Computed values

Q: What does LAK on r²SCAN geometries give for an In atom (with a share of the trapped electrons; neighbours O at 2.09, 2.22, 2.24 and 2.27 Å; nearest metal Ga at 2.66 Å; 2.82 Å from the defect) at an O vacancy holding one H (charge -1; as H on metal; the missing O was bonded to 1 In and 2 Ga; nearest metals Ga at 2.0 Å, Ga at 2.2 Å, In at 2.3 Å, In at 2.8 Å and In at 3.5 Å) in amorphous In-Ga oxide (In:Ga = 1:1) (remark: such values missed their lab check, which had only other elements; a learned potential made the glass; metals trap two of the electrons, and in HSE06 such forms are almost never as stable as charge +1; includes a lasting rearrangement of the glass)?
A: The quadrupole coupling C_Q of ¹¹⁵In is -219 MHz and the field-gradient asymmetry η is 0.27.

Q: What does r2SCAN give for an In atom (bonded to 6 O; 3.71 Å from the defect) at interstitial H (charge +1; as a hydroxyl; nearest metals Zn at 2.4 Å, In at 2.8 Å, In at 2.8 Å, In at 2.9 Å and In at 3.2 Å) in amorphous In-Zn-O with In:Zn = 2:1 (remark: such values missed their lab check, which had only other elements; a learned potential made the glass)?
A: The quadrupole coupling C_Q of ¹¹⁵In is 202 MHz and the field-gradient asymmetry η is 0.22.

Q: What does r2SCAN give for an In atom (neighbours O at 2.06, 2.07, 2.07, 2.09 and 2.43 Å; nearest metal Ga at 2.94 Å; 2.76 Å from the defect) at interstitial H (charge +1; as a hydroxyl; nearest metals In at 2.5 Å, In at 2.6 Å, In at 2.8 Å, In at 2.9 Å and Ga at 3.1 Å) in amorphous 2:3:1 indium-gallium-zinc oxide (remark: such values missed their lab check, which had only other elements; a learned potential made the glass)?
A: The quadrupole coupling C_Q of ¹¹⁵In is 498 MHz and the field-gradient asymmetry η is 0.37.

Task: estimate the r2SCAN result for an In atom (with a share of the trapped electrons; neighbours O at 2.05, 2.13, 2.14 and 2.35 Å; nearest metal Ga at 3.27 Å; 1.92 Å from the defect) at an O vacancy (charge 0; the missing O was bonded to 2 In and 1 Ga; nearest metals In at 1.9 Å, In at 2.1 Å, Ga at 2.2 Å, In at 3.6 Å and In at 3.6 Å) in amorphous In-Ga-O with In:Ga = 2:1 (remark: such values missed their lab check, which had only other elements; a learned potential made the glass; it may ionize in a larger cell).
Answer: quadrupole coupling C_Q of ¹¹⁵In -103 MHz and field-gradient asymmetry η 0.41

Task: estimate the r2SCAN result for an In atom (bonded to 5 O at 2.10 to 2.29 Å) in amorphous 10:1:1 indium-gallium-zinc oxide (pristine structure from quench run 7) (remark: such values missed their lab check, which had only other elements; a learned potential made the glass).
Answer: quadrupole coupling C_Q of ¹¹⁵In 168 MHz and field-gradient asymmetry η 0.31

Task: estimate the r2SCAN result for an In atom (bonded to 5 O at 2.11 to 2.28 Å) in amorphous In-Zn-O with In:Zn = 5:1 (pristine structure from quench run 4) (remark: such values missed their lab check, which had only other elements; a learned potential made the glass).
Answer: quadrupole coupling C_Q of ¹¹⁵In 306 MHz and field-gradient asymmetry η 0.65

Q: What does r2SCAN give for an In atom (bonded to 6 O at 2.14 to 2.32 Å) in amorphous In-Ga-O with In:Ga = 3:1 (pristine structure from quench run 6) (remark: such values missed their lab check, which had only other elements; a learned potential made the glass)?
A: The quadrupole coupling C_Q of ¹¹⁵In is 127 MHz and the field-gradient asymmetry η is 0.18.

Q: What does HSE06 on r²SCAN geometries give for an In atom (bonded to 5 O; 3.75 Å from the defect) at an O vacancy (charge 0; the missing O was bonded to 1 In and 3 Zn; nearest metals In at 1.5 Å, Zn at 1.9 Å, Zn at 2.2 Å, Zn at 2.9 Å and Zn at 3.3 Å) in amorphous In-Zn-O with In:Zn = 1:1 (remark: such values missed their lab check, which had only other elements; a learned potential made the glass)?
A: The quadrupole coupling C_Q of ¹¹⁵In is -118 MHz.

Task: estimate the HSE06 on r²SCAN geometries result for an In atom (bonded to 6 O; 2.48 Å from the defect) at an O vacancy holding one H (charge +1; as H on metal; the missing O was bonded to 4 In; nearest metals In at 2.0 Å, In at 2.4 Å, In at 2.5 Å, In at 2.6 Å and In at 3.4 Å) in amorphous In2O3 (remark: such values missed their lab check, which had only other elements; a learned potential made the glass).
Answer: quadrupole coupling C_Q of ¹¹⁵In 338 MHz